Calculated properties

HfZr2Pd4As4 in #6, free carriers (electrons) / r2SCAN+SOC (remark: The undoped crystal's own electrons and holes change the coefficient by 10 μV/K or more up to 10²¹ per cm³ at 300 K, up to 10²¹ at 600 K and up to 10²¹ at 900 K, and the second set's often at heavier doping and lower temperature too. Those values, of which some even have their sign reversed, hang on the overlap, and on giving electrons and holes the same relaxation time. r2SCAN can close a real gap. HSE06 gives these bands no gap) / Seebeck coefficient at 900 K and a carrier concentration of 1e+18 cm⁻³: 8 uV/K / Seebeck coefficient at 900 K and a carrier concentration of 1e+19 cm⁻³: 8 uV/K / Seebeck coefficient at 900 K and a carrier concentration of 1e+20 cm⁻³: 2 uV/K / Seebeck coefficient at 900 K and a carrier concentration of 1e+21 cm⁻³: -34 uV/K